Relaxed structures from a DFT study of a Ga dangling bond (backed by three N) near the interface of Al2O3 on Al0.25Ga0.75N(0001)

They can include metastable forms and reference structures, such as a clean host or a free molecule. Learned potentials proposed many of the starting structures, and made any amorphous part.

A reaction's end (Al71FGa56H5N75O80), relaxed in r2SCAN:
288
Lattice="11.4785 0 0 -0.4415 11.47 0 -0.3357 -0.4538 23.5157" pbc="T T T"
N 3.489 0.888 0.021
N 5.576 3.179 0.043
N 2.525 4 0.127
N 10.945 4.797 0.114
N 7.841 5.496 0.067
N 0.798 10.094 0.063
N 0.351 1.684 0.199
N 8.717 2.398 0.15
N 4.708 6.292 0.204
N 6.917 8.594 0.187
N 6.531 0.164 0.319
N 1.73 7.082 0.277
N 10.037 7.845 0.322
N 3.943 9.329 0.257
N 9.111 10.922 0.332
Al 5.171 1.461 0.731
Ga 2.177 2.18 0.726
Ga 10.468 3.007 0.748
Ga 7.344 3.721 0.687
Ga 4.319 4.464 0.767
Ga 1.215 5.254 0.805
Ga 9.566 6.002 0.808
Ga 6.536 6.763 0.781
Al 3.481 7.573 0.845
Ga 2.561 10.625 0.762
Ga 10.952 11.341 0.809
Al 8.278 0.719 0.881
Ga 0.35 8.354 0.851
Ga 8.663 9.092 0.9
Al 5.66 9.836 0.863
N 5.16 1.391 2.675
N 2.142 2.167 2.701
N 10.504 2.968 2.703
N 7.387 3.725 2.689
N 4.305 4.489 2.728
N 6.512 6.798 2.737
N 3.386 7.558 2.733
N 5.65 9.891 2.75
N 2.541 10.667 2.724
N 8.229 0.681 2.761
N 1.228 5.302 2.758
N 9.601 6.013 2.763
N 0.383 8.305 2.793
N 8.713 9.088 2.818
N 10.938 11.37 2.752
Al 6.491 0.182 3.342
Al 3.432 0.931 3.338
Ga 5.627 3.192 3.32
Ga 2.537 3.974 3.343
Ga 3.858 9.363 3.349
Ga 0.354 1.698 3.354
Ga 8.724 2.474 3.354
Ga 10.938 4.745 3.378
Ga 7.821 5.501 3.356
Ga 4.741 6.281 3.352
Al 1.671 7.043 3.374
Ga 10.058 7.804 3.382
Ga 6.94 8.578 3.407
Ga 0.797 10.114 3.397
Ga 9.152 10.889 3.393
N 6.506 0.174 5.244
N 3.391 0.893 5.257
N 0.3 1.719 5.312
N 8.77 2.471 5.314
N 5.63 3.209 5.279
N 2.53 3.972 5.297
N 10.914 4.701 5.338
N 7.798 5.541 5.31
N 4.782 6.31 5.31
N 1.65 7.032 5.272
N 10.02 7.833 5.334
N 3.825 9.384 5.302
N 0.811 10.124 5.343
N 9.158 10.833 5.348
N 6.973 8.558 5.361
Ga 8.27 0.676 5.925
Ga 5.161 1.426 5.904
Ga 2.083 2.188 5.947
Al 10.492 2.954 5.947
Ga 7.4 3.731 5.913
Ga 4.306 4.502 5.89
Ga 1.209 5.25 5.948
Ga 9.592 6.018 5.921
Al 6.516 6.8 5.91
Ga 3.415 7.575 5.911
Ga 0.333 8.323 5.934
Al 8.72 9.079 5.93
Ga 5.617 9.865 5.919
Al 2.535 10.63 5.926
Ga 11.375 -0.083 5.96
N 4.257 4.489 7.832
N 6.519 6.798 7.799
N 8.735 9.086 7.829
N 2.548 10.604 7.828
N -0.077 -0.052 7.92
N 8.268 0.698 7.887
N 5.144 1.44 7.858
N 2.042 2.223 7.927
N 10.486 2.898 7.855
N 7.422 3.696 7.863
N 1.239 5.22 7.922
N 9.603 6 7.865
N 3.417 7.616 7.863
N 0.331 8.312 7.882
N 5.564 9.873 7.875
Ga 5.617 3.231 8.44
Ga 4.741 6.293 8.413
Ga 6.942 8.607 8.438
Ga 6.486 0.193 8.507
Ga 3.378 0.918 8.515
Al 8.735 2.448 8.454
Al 2.559 3.965 8.48
Ga 10.897 4.708 8.512
Ga 7.825 5.513 8.475
Ga 1.662 7.047 8.499
Ga 10.045 7.779 8.5
Al 3.829 9.367 8.466
Ga 0.785 10.093 8.536
Ga 9.18 10.874 8.493
Al 0.313 1.687 8.553
N 8.751 2.454 10.324
N 4.749 6.274 10.333
N 5.593 3.261 10.379
N 2.644 3.978 10.39
N 7.795 5.521 10.431
N 6.906 8.684 10.377
N 3.813 9.395 10.366
N 9.196 10.848 10.442
N 6.441 0.201 10.49
N 3.352 0.884 10.492
N 0.294 1.671 10.504
N 10.873 4.677 10.474
N 1.67 7.031 10.468
N 10.047 7.739 10.452
N 0.818 10.047 10.499
Ga 7.401 3.689 10.923
Ga 1.222 5.202 10.893
Ga 8.286 0.639 11.038
Ga 5.101 1.515 11.037
Al 4.378 4.556 10.985
Ga 6.481 6.847 10.971
Ga 3.465 7.572 10.987
Ga 8.729 9.065 10.97
Al 5.539 9.883 10.961
Ga 2.068 2.232 11.072
Al 10.443 2.893 11.113
Ga 0.323 8.26 11.135
Al 2.517 10.592 11.11
Ga -0.091 -0.178 11.202
Ga 9.539 5.979 11.171
F 9.52 1.304 12.439
O 4.809 4.753 12.731
O 1.311 5.092 12.735
O 6.563 7.361 12.732
O 5.222 9.89 12.73
O 7.395 3.243 12.75
O 3.829 7.41 12.797
O 9.022 8.972 12.828
O 7.407 11.114 12.835
O 4.748 2.012 12.874
O 10.543 3.307 12.885
H 6.548 10.609 12.938
O 2.528 10.764 12.903
O 1.897 2.474 12.994
O 9.004 6.132 12.996
O 0.23 7.903 13.043
O -0.274 10.699 12.997
H 8.13 10.488 13.066
Al 5.745 3.374 13.602
Al 8.123 7.628 13.573
Al 8.937 2.779 13.674
Al 0.613 3.691 13.689
Al 5.242 8.25 13.719
Al 3.977 5.945 13.838
Al 0.893 6.444 13.798
Al 4.062 10.769 13.898
Al 3.33 2.201 13.997
Al 10.563 9.168 13.968
Al 1.104 11.143 14.167
O -0.302 5.409 14.612
O 2.414 6.199 14.726
O 5.585 0.363 14.839
O 8.717 1.355 14.771
O 4.09 3.638 14.817
Al 9.367 5.695 14.76
O 6.941 8.577 14.761
O 5.094 6.755 14.924
O 4.187 9.296 14.88
O 3.157 0.66 14.954
O 9.019 3.952 14.987
O 9.616 7.62 14.977
O 0.45 0.817 15.06
O 6.603 2.934 15.124
O 0.741 9.651 15.135
O 9.449 10.202 15.106
Al 10.175 0.448 15.312
O 0.906 3.384 15.422
Al 7.06 1.115 15.456
O 7.54 5.87 15.474
Al 7.99 9.54 15.87
Al 6.506 7.222 16.012
Al 7.523 4.146 16.134
Al -0.096 4.757 16.345
Al 4.555 0.756 16.371
O 7.275 11.004 16.449
Al 2.349 6.358 16.486
Al 0.58 1.943 16.561
Al 4.377 3.893 16.567
Al 4.021 9.032 16.582
O 9.75 5.686 16.79
O 2.502 8.111 16.779
Al 0.986 9.134 16.792
O 10.376 1.231 16.854
Al 9.654 7.469 16.906
O 0.737 6.141 16.965
O 7.984 8.147 16.978
O 6.167 1.348 17.065
O 3.835 2.284 17.092
O 5.95 4.473 17.217
O 5.308 7.945 17.224
O 3.285 5.12 17.317
O 10.798 8.796 17.298
O 3.962 10.669 17.311
O -0.204 3.408 17.547
O 8.502 3.699 17.635
Al 7.177 0.298 17.959
O 1.552 1.335 17.991
Al 9.626 2.385 17.952
O 1.571 9.825 18.375
Al 9.081 5.242 18.543
O 8.494 1.128 18.672
Al 3.26 2.238 18.774
O 9.729 7.108 18.845
Al 5.896 4.555 19.037
Al 5.071 7.587 18.951
Al 10.281 9.22 18.978
Al 1.531 -0.07 19.114
O 5.907 10.716 19.111
O 2.106 3.593 19.208
O 8.684 10.027 19.202
Al 4.093 10.582 19.232
O -0.623 10.931 19.198
Al 0.282 3.375 19.34
Al 2.941 5.215 19.259
O 4.659 5.927 19.323
O 3.749 8.742 19.269
O 1.708 6.564 19.384
O 3.412 0.542 19.476
O 10.572 2.071 19.493
O 4.784 3.203 19.51
O 10.644 4.842 19.487
Al 1.952 8.37 19.528
Al 9.858 0.404 19.57
O 7.536 5.116 19.567
Al -0.173 6.571 19.676
Al 7.114 9.606 19.728
O 6.502 8.013 19.807
O 0.121 8.426 19.942
O 1.588 -0.332 21.027
O 6.705 1.99 21.214
O 0.548 3.537 21.222
O 3.048 5.032 21.181
O 3.985 10.536 21.201
O 9.293 0.527 21.295
O 2.045 8.599 21.347
O 3.409 2.21 21.439
Al 5.22 2.855 21.405
O 5.794 4.674 21.423
O 10.815 6.287 21.448
O 8.93 3.763 21.471
Al 7.588 5.044 21.508
O 7.237 9.674 21.499
Al 3.186 0.386 21.558
O 8.016 6.84 21.602
O 4.82 7.562 21.599
O 10.021 9.198 21.614
Al 0.473 9.525 21.629
Al 10.588 4.466 21.713
Al 8.324 2.035 21.767
Al 2.237 3.554 21.762
Al 6.623 7.991 21.757
Al 4.47 5.812 21.85
Al 3.668 8.925 21.909
Al 9.628 7.457 22.01
Al 8.747 10.396 22.03
H 0.011 1.206 22.692
H 6.222 -0.307 22.808
H 1.358 6.648 22.772

A reaction's end (Al71FGa56H5N75O80), relaxed in r2SCAN:
288
Lattice="11.4785 0 0 -0.4415 11.47 0 -0.3357 -0.4538 23.5157" pbc="T T T"
N 3.494 0.896 0.02
N 5.58 3.184 0.043
N 8.723 2.404 0.144
N 2.529 4.007 0.12
N 10.947 4.803 0.116
N 7.845 5.502 0.067
N 0.801 10.1 0.064
N 0.356 1.69 0.195
N 4.712 6.297 0.202
N 6.921 8.6 0.184
N 6.535 0.17 0.314
N 1.733 7.088 0.273
N 10.04 7.85 0.321
N 3.946 9.333 0.257
N 9.114 10.928 0.326
Al 5.176 1.467 0.725
Ga 2.182 2.187 0.717
Ga 10.472 3.013 0.742
Ga 7.35 3.726 0.678
Ga 4.323 4.47 0.76
Ga 1.219 5.261 0.799
Ga 9.568 6.008 0.805
Ga 6.54 6.769 0.775
Al 3.484 7.578 0.841
Ga 0.353 8.36 0.846
Ga 2.565 10.632 0.755
Ga 10.954 11.347 0.802
Al 8.283 0.726 0.872
Ga 8.667 9.099 0.893
Al 5.664 9.842 0.856
N 5.166 1.398 2.671
N 2.147 2.175 2.696
N 10.51 2.977 2.7
N 7.394 3.733 2.685
N 4.308 4.497 2.723
N 6.516 6.807 2.733
N 3.39 7.566 2.73
N 5.655 9.9 2.745
N 2.545 10.676 2.719
N 10.942 11.378 2.748
N 8.235 0.69 2.755
N 1.234 5.312 2.754
N 9.607 6.023 2.761
N 0.387 8.314 2.789
N 8.719 9.099 2.814
Al 6.497 0.192 3.335
Al 3.437 0.939 3.33
Ga 0.361 1.705 3.344
Ga 8.73 2.482 3.345
Ga 5.632 3.2 3.308
Ga 2.541 3.982 3.334
Ga 7.827 5.51 3.346
Ga 4.744 6.289 3.342
Ga 3.861 9.371 3.339
Ga 10.944 4.755 3.37
Al 1.674 7.052 3.368
Ga 10.063 7.815 3.376
Ga 6.945 8.587 3.398
Ga 0.802 10.122 3.39
Ga 9.157 10.899 3.387
N 6.514 0.187 5.239
N 3.398 0.902 5.25
N 0.307 1.727 5.305
N 8.778 2.483 5.31
N 5.635 3.219 5.269
N 2.534 3.982 5.29
N 10.921 4.715 5.332
N 7.806 5.555 5.302
N 4.784 6.321 5.301
N 1.654 7.045 5.268
N 10.027 7.849 5.332
N 3.829 9.395 5.294
N 0.818 10.134 5.34
N 9.163 10.846 5.347
N 6.98 8.571 5.354
Ga 8.277 0.69 5.92
Ga 5.166 1.437 5.894
Ga 2.091 2.197 5.938
Al 10.504 2.967 5.931
Ga 7.404 3.744 5.893
Ga 4.31 4.511 5.878
Ga 1.217 5.263 5.939
Ga 9.6 6.034 5.91
Al 6.519 6.811 5.893
Ga 3.419 7.588 5.903
Ga 0.339 8.336 5.933
Al 8.725 9.092 5.924
Ga 5.62 9.876 5.903
Al 2.542 10.64 5.921
Ga 11.384 -0.074 5.952
N 5.151 1.45 7.85
N 10.504 2.916 7.84
N 7.425 3.716 7.841
N 4.261 4.496 7.819
N 6.519 6.811 7.781
N 8.74 9.102 7.829
N 2.554 10.616 7.824
N -0.066 -0.044 7.917
N 8.277 0.72 7.895
N 2.05 2.23 7.919
N 1.249 5.236 7.915
N 9.614 6.024 7.857
N 3.419 7.63 7.856
N 0.338 8.328 7.889
N 5.567 9.885 7.858
Al 8.748 2.49 8.423
Ga 5.624 3.243 8.43
Ga 7.831 5.531 8.446
Ga 4.74 6.302 8.395
Ga 6.935 8.617 8.413
Ga 6.482 0.196 8.492
Ga 3.387 0.929 8.515
Al 0.324 1.696 8.542
Al 2.564 3.973 8.468
Ga 10.91 4.729 8.492
Ga 1.671 7.062 8.503
Ga 10.054 7.8 8.501
Al 3.835 9.381 8.466
Ga 0.801 10.107 8.544
Ga 9.195 10.89 8.478
N 8.785 2.535 10.295
N 4.743 6.279 10.31
N 5.601 3.273 10.364
N 2.641 3.98 10.374
N 7.808 5.551 10.388
N 6.901 8.689 10.352
N 3.828 9.412 10.361
N 6.459 0.207 10.486
N 3.365 0.894 10.489
N 0.292 1.679 10.494
N 10.882 4.714 10.461
N 1.674 7.045 10.477
N 10.046 7.783 10.473
N 0.837 10.064 10.516
N 9.195 10.882 10.452
Ga 8.284 0.754 10.865
Ga 7.394 3.744 10.935
Ga 1.237 5.211 10.886
Ga 6.477 6.846 10.928
Ga 8.7 9.091 10.903
Ga 5.113 1.532 11.049
Al 4.369 4.561 10.966
Ga 3.479 7.59 10.987
Al 5.564 9.895 10.984
Ga 2.075 2.235 11.073
Al 10.468 2.952 11.056
Ga 9.538 6.002 11.145
Al 2.546 10.608 11.133
Ga -0.074 -0.176 11.223
Ga 0.337 8.279 11.159
O 8.592 1.132 12.631
O 4.724 4.747 12.71
O 1.217 5.015 12.716
O 6.551 7.265 12.698
O 5.26 9.818 12.705
O 7.333 3.475 12.764
O 3.82 7.405 12.793
O 8.881 9.006 12.842
O 4.744 2.027 12.868
O 10.471 3.04 12.858
O 2.592 10.796 12.935
O 1.881 2.434 12.988
O 9.047 6.13 12.972
O -0.253 10.681 13.021
O 0.222 7.886 13.064
H 8.364 0.376 13.219
H 8.33 9.774 13.218
Al 5.71 3.41 13.61
Al 8.069 7.504 13.599
Al 8.786 2.702 13.692
Al 0.531 3.592 13.681
Al 5.268 8.207 13.699
Al 3.95 5.939 13.826
Al 0.857 6.38 13.783
Al 4.187 10.694 13.846
Al 3.322 2.197 14.003
F 7.429 10.648 13.978
Al 10.685 9.159 14.111
Al 1.145 11.192 14.211
O -0.323 5.329 14.589
O 2.384 6.171 14.692
O 6.906 8.426 14.736
O 4.111 3.629 14.819
Al 9.379 5.659 14.764
O 5.512 0.381 14.858
O 5.069 6.691 14.935
O 9.658 7.6 14.938
O 4.237 9.262 14.879
O 3.057 0.738 15.027
O 8.754 1.388 15.001
O 9.018 3.93 14.956
O 0.424 0.802 15.096
O 6.631 2.885 15.085
O 0.788 9.654 15.15
O 9.54 10.15 15.207
Al 10.184 0.409 15.444
O 0.896 3.347 15.415
O 7.551 5.852 15.428
Al 7.038 1.046 15.501
Al 7.887 9.612 15.699
Al 6.499 7.181 16.023
Al 7.537 4.109 16.103
Al -0.091 4.732 16.336
Al 4.497 0.762 16.375
Al 2.357 6.352 16.456
O 7.225 10.983 16.523
Al 0.604 1.922 16.59
Al 4.374 3.898 16.568
Al 4.038 9.024 16.578
O 9.748 5.704 16.768
O 2.518 8.101 16.768
Al 1.016 9.125 16.814
O 0.746 6.123 16.922
Al 9.625 7.506 16.867
O 7.975 8.196 16.895
O 10.446 1.15 16.993
O 6.122 1.345 17.084
O 3.818 2.307 17.111
O 5.963 4.468 17.193
O 5.305 7.922 17.229
O 3.288 5.127 17.311
O 10.833 8.77 17.3
O 3.943 10.657 17.312
O -0.201 3.397 17.546
O 8.516 3.7 17.616
Al 7.143 0.321 18
O 1.574 1.34 18.032
Al 9.627 2.379 17.963
O 1.585 9.821 18.393
Al 9.083 5.253 18.519
O 8.475 1.147 18.696
Al 3.258 2.24 18.791
O 9.711 7.119 18.833
Al 5.903 4.55 19.017
Al 5.073 7.58 18.955
Al 10.281 9.216 18.965
Al 1.537 -0.074 19.136
O 5.893 10.716 19.139
O 2.106 3.603 19.218
Al 2.938 5.224 19.25
O 8.692 10.033 19.21
Al 4.085 10.571 19.235
O -0.612 10.921 19.218
Al 0.279 3.38 19.343
O 4.664 5.918 19.319
O 3.749 8.729 19.282
O 1.697 6.564 19.369
O 3.425 0.54 19.493
O 10.562 2.085 19.518
O 4.795 3.203 19.512
O 10.643 4.853 19.465
Al 1.949 8.362 19.539
Al 9.862 0.403 19.556
O 7.538 5.113 19.554
Al -0.187 6.577 19.666
Al 7.119 9.603 19.715
O 6.508 8.009 19.801
O 0.116 8.423 19.945
O 1.595 -0.333 21.04
O 6.709 1.992 21.217
O 0.547 3.551 21.224
O 3.049 5.046 21.179
O 3.984 10.53 21.211
O 9.299 0.528 21.291
O 3.412 2.219 21.436
Al 5.226 2.861 21.396
O 5.799 4.678 21.429
O 10.809 6.287 21.442
O 2.041 8.59 21.356
O 8.931 3.77 21.47
Al 7.591 5.047 21.495
O 7.242 9.672 21.492
Al 3.197 0.39 21.555
O 8.017 6.841 21.6
O 4.825 7.562 21.598
O 10.026 9.197 21.624
Al 0.469 9.526 21.628
Al 10.586 4.472 21.716
Al 6.626 7.995 21.75
Al 8.333 2.036 21.755
Al 2.24 3.566 21.752
Al 4.476 5.815 21.847
Al 3.667 8.921 21.907
Al 9.628 7.46 22.006
Al 8.75 10.398 22.019
H 0.013 1.211 22.689
H 6.225 -0.302 22.803
H 1.363 6.656 22.768

A reaction's end (Al71FGa56H5N75O80), relaxed in HSE06:
288
Lattice="11.4785 0 0 -0.4415 11.47 0 -0.3357 -0.4538 23.5157" pbc="T T T"
N 3.493 0.888 0.021
N 5.577 3.181 0.05
N 2.53 4.001 0.123
N 10.949 4.796 0.119
N 7.841 5.498 0.075
N 0.802 10.093 0.067
N 0.356 1.685 0.207
N 8.722 2.4 0.156
N 4.71 6.293 0.214
N 6.919 8.596 0.19
N 6.534 0.166 0.325
N 1.733 7.084 0.286
N 10.039 7.847 0.328
N 3.947 9.33 0.26
N 9.115 10.924 0.332
Al 5.173 1.462 0.734
Ga 2.183 2.182 0.727
Ga 7.347 3.721 0.69
Ga 10.474 3.008 0.754
Ga 4.32 4.465 0.772
Ga 1.22 5.256 0.806
Ga 9.569 6.003 0.81
Ga 6.538 6.767 0.785
Ga 2.566 10.627 0.762
Ga 10.956 11.343 0.811
Al 8.282 0.721 0.884
Al 3.484 7.576 0.852
Ga 0.353 8.355 0.855
Ga 8.665 9.096 0.901
Al 5.664 9.839 0.867
N 5.165 1.398 2.679
N 2.147 2.173 2.704
N 10.508 2.973 2.708
N 7.391 3.73 2.691
N 4.309 4.494 2.731
N 6.516 6.804 2.741
N 3.391 7.565 2.739
N 2.545 10.674 2.724
N 8.235 0.687 2.764
N 1.233 5.306 2.76
N 9.606 6.018 2.766
N 0.386 8.313 2.797
N 8.718 9.096 2.818
N 5.654 9.896 2.754
N 10.941 11.376 2.755
Al 6.496 0.189 3.343
Al 3.436 0.936 3.339
Ga 5.632 3.198 3.322
Ga 2.543 3.98 3.347
Ga 3.86 9.371 3.349
Ga 0.358 1.703 3.357
Ga 8.728 2.48 3.356
Ga 10.943 4.75 3.38
Ga 7.825 5.506 3.357
Ga 4.745 6.287 3.352
Al 1.674 7.048 3.374
Ga 10.061 7.812 3.383
Ga 6.947 8.584 3.407
Ga 0.802 10.121 3.399
Ga 9.156 10.895 3.396
N 6.513 0.187 5.246
N 3.397 0.904 5.257
N 0.303 1.728 5.316
N 8.774 2.482 5.316
N 5.637 3.221 5.281
N 2.536 3.981 5.3
N 10.919 4.709 5.339
N 7.803 5.549 5.311
N 4.785 6.319 5.309
N 1.656 7.04 5.272
N 10.027 7.847 5.335
N 3.83 9.393 5.301
N 0.817 10.135 5.345
N 6.982 8.571 5.359
N 9.163 10.848 5.351
Ga 8.277 0.69 5.932
Ga 5.167 1.439 5.904
Ga 2.087 2.197 5.946
Ga 7.407 3.739 5.92
Ga 4.312 4.511 5.893
Ga 1.213 5.258 5.946
Ga 9.598 6.031 5.913
Al 6.521 6.812 5.903
Ga 3.42 7.586 5.911
Ga 0.342 8.334 5.932
Al 8.728 9.095 5.934
Ga 5.623 9.876 5.911
Al 2.543 10.64 5.923
Ga 11.381 -0.073 5.964
Al 10.493 2.962 5.951
N 4.261 4.503 7.835
N 6.522 6.818 7.788
N 8.747 9.114 7.837
N 2.557 10.619 7.825
N -0.067 -0.041 7.925
N 8.272 0.718 7.898
N 5.15 1.46 7.858
N 2.046 2.233 7.923
N 10.483 2.91 7.864
N 7.429 3.712 7.87
N 1.24 5.232 7.921
N 9.615 6.02 7.852
N 3.422 7.627 7.864
N 0.345 8.324 7.88
N 5.572 9.886 7.86
Ga 4.75 6.306 8.411
Ga 6.948 8.624 8.427
Ga 6.483 0.202 8.498
Ga 3.386 0.934 8.515
Al 8.732 2.466 8.484
Ga 5.625 3.251 8.454
Al 2.559 3.976 8.474
Ga 10.896 4.723 8.502
Ga 7.836 5.537 8.454
Ga 1.67 7.055 8.502
Ga 10.057 7.797 8.489
Al 3.842 9.384 8.457
Ga 0.8 10.103 8.531
Ga 9.187 10.906 8.506
Al 0.318 1.701 8.551
N 4.759 6.291 10.332
N 8.744 2.477 10.371
N 5.595 3.295 10.389
N 2.628 3.984 10.379
N 7.812 5.577 10.385
N 10.067 7.766 10.436
N 6.925 8.71 10.363
N 3.832 9.415 10.353
N 6.426 0.207 10.464
N 3.36 0.903 10.488
N 0.29 1.691 10.504
N 10.859 4.702 10.469
N 1.681 7.028 10.478
N 0.838 10.051 10.497
N 9.209 10.905 10.473
Ga 1.213 5.198 10.893
Ga 5.115 1.541 11.037
Ga 7.385 3.779 10.979
Al 4.346 4.576 10.979
Ga 6.497 6.873 10.953
Ga 3.479 7.6 10.964
Ga 8.748 9.091 10.951
Al 5.559 9.904 10.964
Ga 8.225 0.651 11.051
Ga 2.071 2.24 11.075
Al 10.429 2.94 11.068
Ga 0.337 8.261 11.142
Al 2.54 10.608 11.1
Ga -0.054 -0.17 11.189
Ga 9.533 6.015 11.157
F 7.734 1.682 12.6
O 4.581 4.784 12.746
O 1.133 4.977 12.722
O 6.595 7.389 12.713
O 5.256 9.929 12.729
O 4.764 2.067 12.847
O 7.254 3.937 12.822
O 3.85 7.517 12.773
O 9.115 8.907 12.813
O 7.624 10.868 12.751
O 10.365 2.983 12.873
O 2.547 10.768 12.893
O 1.88 2.422 13.003
O 9.05 6.145 12.995
O 0.249 7.87 13.045
H 8.263 10.141 12.969
H 6.712 10.574 12.975
O -0.26 10.72 12.997
Al 5.678 3.495 13.608
Al 8.156 7.612 13.564
Al 0.464 3.545 13.67
Al 5.291 8.299 13.701
Al 8.558 2.861 13.755
Al 3.944 6.077 13.794
Al 0.825 6.359 13.78
Al 4.082 10.772 13.886
Al 3.353 2.177 13.972
Al 10.615 9.155 13.982
Al 1.13 11.137 14.168
O -0.361 5.358 14.614
O 2.385 6.184 14.665
O 6.982 8.574 14.747
O 5.603 0.363 14.816
O 8.774 1.311 14.752
Al 9.34 5.69 14.776
O 3.187 0.642 14.938
O 4.195 3.522 14.864
O 5.1 6.791 14.892
O 4.223 9.311 14.878
O 6.781 2.88 14.985
O 9.044 3.955 15.047
O 9.615 7.598 14.999
O 0.493 0.781 15.098
O 0.752 9.628 15.12
O 9.495 10.183 15.113
Al 10.21 0.441 15.305
Al 7.109 1.053 15.418
O 0.832 3.34 15.405
O 7.525 5.855 15.506
Al 8.035 9.524 15.862
Al 6.516 7.235 15.996
Al 7.538 4.124 16.159
Al -0.13 4.725 16.334
Al 4.582 0.75 16.351
Al 2.342 6.338 16.439
O 7.284 10.973 16.434
Al 0.579 1.924 16.582
Al 4.362 3.85 16.599
Al 4.03 9.026 16.572
O 2.512 8.091 16.745
O 9.74 5.678 16.831
Al 0.992 9.107 16.78
O 10.389 1.215 16.86
O 0.734 6.115 16.905
Al 9.656 7.455 16.921
O 6.204 1.352 17.012
O 7.992 8.145 16.98
O 3.836 2.242 17.126
O 5.955 4.391 17.207
O 5.315 7.936 17.215
O 3.278 5.104 17.288
O 10.81 8.774 17.306
O 3.979 10.665 17.304
O -0.198 3.399 17.564
O 8.507 3.681 17.665
Al 7.183 0.288 17.931
O 1.547 1.335 18.029
Al 9.634 2.367 17.956
O 1.574 9.806 18.362
Al 9.086 5.225 18.559
O 8.502 1.101 18.659
Al 3.252 2.218 18.8
O 9.738 7.113 18.867
Al 5.076 7.58 18.941
Al 5.9 4.535 19.033
Al 10.287 9.202 18.986
Al 1.534 -0.092 19.12
O 5.914 10.718 19.097
O 2.111 3.591 19.22
O 8.693 10.013 19.22
Al 4.099 10.57 19.223
O -0.619 10.915 19.206
Al 0.282 3.363 19.348
Al 2.941 5.213 19.251
O 4.664 5.913 19.288
O 3.751 8.732 19.256
O 1.7 6.56 19.365
O 3.414 0.519 19.485
O 10.565 2.061 19.501
O 4.786 3.196 19.518
O 10.646 4.838 19.505
Al 1.954 8.363 19.528
Al 9.859 0.389 19.571
O 7.531 5.109 19.571
Al -0.175 6.568 19.693
Al 7.115 9.61 19.731
O 6.492 8.022 19.811
O 0.13 8.423 19.958
O 1.597 -0.35 21.029
O 6.71 2.006 21.225
O 0.551 3.534 21.227
O 3.054 5.035 21.177
O 3.993 10.523 21.199
O 9.287 0.524 21.295
O 2.054 8.586 21.347
O 3.41 2.203 21.433
Al 5.221 2.859 21.413
O 5.79 4.678 21.43
O 8.931 3.766 21.482
Al 7.585 5.041 21.516
O 10.814 6.286 21.459
O 7.238 9.671 21.502
Al 3.194 0.373 21.553
O 8.013 6.838 21.607
O 4.821 7.553 21.601
O 10.024 9.192 21.624
Al 0.479 9.515 21.632
Al 10.589 4.465 21.715
Al 8.327 2.036 21.774
Al 2.244 3.555 21.755
Al 6.622 7.991 21.758
Al 4.47 5.809 21.864
Al 3.672 8.919 21.911
Al 9.625 7.455 22.015
Al 8.749 10.392 22.028
H 0.014 1.209 22.703
H 6.225 -0.308 22.817
H 1.367 6.654 22.783
